ordered WGe0.25Si1.75 (Amm2), neutral hydrogen interstitial defect, 36-atom supercell; r2SCAN; average DOS within approximately ±0.4 eV of the Fermi level: 0.132 states/eV per atom
Hf2Au (I4/mmm), niobium substitutional on hafnium, 10% Nb-doped; PBE; average DOS within approximately ±0.4 eV of the Fermi level: 0.590 states/eV per atom
TiSnSe4, 2D sheet; r2SCAN; average DOS within approximately ±0.4 eV of the Fermi level: 0.211 states/eV per atom
HfRh3 (Pm-3m), Ti substituting for Hf, 1 in 8; r2SCAN; average DOS within approximately ±0.4 eV of the Fermi level: 0.800 states/eV per atom
Si5C (P3m1), phosphorus substitutional on carbon, 1/4 substitution; PBEsol; average DOS within approximately ±0.4 eV of the Fermi level: 0.117 states/eV per atom
Ba2ZrNbO6 (Fm-3m), Sb substituting for Nb, 1 in 4; r2SCAN; average DOS within approximately ±0.4 eV of the Fermi level: 0.142 states/eV per atom
InSn (Pm-3m); MS2 (remark: doubtful); average DOS within approximately ±0.4 eV of the Fermi level: 0.532 states/eV per atom; mixing enthalpy (reference states: In and Sn, both in space group Im-3m): 8.521 meV atom⁻¹
GeSi7 (R3), neutral Ge-on-Si antisite (site 2 of 3), 32-atom cell; PBEsol; average DOS within approximately ±0.4 eV of the Fermi level: 0.144 states/eV per atom
ordered Sr0.5Ca0.5Si2 (P2/c); PBEsol (remark: doubtful); average DOS within approximately ±0.4 eV of the Fermi level: 0.280 states/eV per atom
MgMnMo2N4 (P-3m1); r2SCAN; average DOS within approximately ±0.4 eV of the Fermi level: 0.113 states/eV per atom; spin polarisation of the electronic states near the Fermi level: -35.54 %; largest single-site spin moment (m_max): 4.040 Bohr magnetons
L12 TaCo3 (Pm-3m), Sc substituting for Ta, 1 in 8; r2SCAN; average DOS within approximately ±0.4 eV of the Fermi level: 0.891 states/eV per atom
TiMo3N4 (P-3m1); LDA; average DOS within approximately ±0.4 eV of the Fermi level: 0.389 states/eV per atom; shear modulus (VRH average): 231.1 GPa; Young's modulus E in the Hill approximation: 575.0 GPa; C11: 634.9 GPa; C12: 224.8 GPa; C13: 214.2 GPa
W3GeSi5 (Fmm2); r2SCAN; average DOS within approximately ±0.4 eV of the Fermi level: 0.115 states/eV per atom
Hf2Zr2CN3 (R-3m); optB88-vdW; average DOS within approximately ±0.4 eV of the Fermi level: 0.256 states/eV per atom
Ta2AsP (Imm2), Se substituting for P, 1 in 9; r2SCAN (remark: doubtful: the average over energy may be far from the value at the Fermi level itself, and can even change the other way); average DOS within approximately ±0.4 eV of the Fermi level: 0.198 states/eV per atom
Sc6In2CN (Fm-3m), lead substitutional on indium, 1/8 substitution; LDA; average DOS within approximately ±0.4 eV of the Fermi level: 0.380 states/eV per atom
TaWSe4 (P-6m2), neutral tungsten-on-selenium antisite (next to 3 W), 24-atom supercell; rev-vdW-DF2; average DOS within approximately ±0.4 eV of the Fermi level: 0.518 states/eV per atom
NiSbS (P213), lead substitutional on antimony, 25% Pb-doped; r2SCAN; average DOS within approximately ±0.4 eV of the Fermi level: 0.454 states/eV per atom
Ti2TaVGe4Si4 (C222); LDA; average DOS within approximately ±0.4 eV of the Fermi level: 0.354 states/eV per atom
Hf6CN5 (P2/m), antimony substitutional on hafnium (site 2 of 4), 8.33% Sb-doped; revTPSS; average DOS within approximately ±0.4 eV of the Fermi level: 0.264 states/eV per atom
PbSi2Ge3 (Imm2), arsenic substitutional on germanium (next to 2 Pb and 2 Si), 6.67% As-doped; PBEsol; average DOS within approximately ±0.4 eV of the Fermi level: 0.160 states/eV per atom
NbW3S8 (P-6m2); PBE+D3(BJ) (remark: doubtful); average DOS within approximately ±0.4 eV of the Fermi level: 0.187 states/eV per atom
WVS3Se (P3m1); r²SCAN+rVV10; average DOS within approximately ±0.4 eV of the Fermi level: 0.130 states/eV per atom; spin polarisation of the electronic states near the Fermi level: -31.67 %; largest single-site spin moment (m_max): 0.983 Bohr magnetons
Mo3NbS8 (P-6m2); r²SCAN+D3(BJ)-ATM; average DOS within approximately ±0.4 eV of the Fermi level: 0.183 states/eV per atom
BaSrNb2O6 (P4/mmm); PBE; average DOS within approximately ±0.4 eV of the Fermi level: 0.257 states/eV per atom
TiCuAl4 (I-4m2), silver substitutional on copper, 1/4 substitution; revPBE; average DOS within approximately ±0.4 eV of the Fermi level: 0.454 states/eV per atom
GeSb2Te4 (R-3m), lithium substitutional on germanium, 1/4 substitution; PBEsol; average DOS within approximately ±0.4 eV of the Fermi level: 0.424 states/eV per atom
GeSi2C2Sn (I-4m2); LDA; average DOS within approximately ±0.4 eV of the Fermi level: 0.129 states/eV per atom
TaSnS3Se (Pm), antimony substitutional on tin, 1/4 substitution; r²SCAN+D3(BJ); average DOS within approximately ±0.4 eV of the Fermi level: 0.273 states/eV per atom
CaZn2Sb2 (P-3m1), neutral zinc vacancy, 30-atom supercell; AM05; average DOS within approximately ±0.4 eV of the Fermi level: 0.196 states/eV per atom
ordered Hf0.75Ti0.25C (Cmmm), niobium substitutional on hafnium (site 2 of 2), 8.33% Nb-doped; PW91; average DOS within approximately ±0.4 eV of the Fermi level: 0.166 states/eV per atom
Th2Cu (I4/mcm); LDA; average DOS within approximately ±0.4 eV of the Fermi level: 1.187 states/eV per atom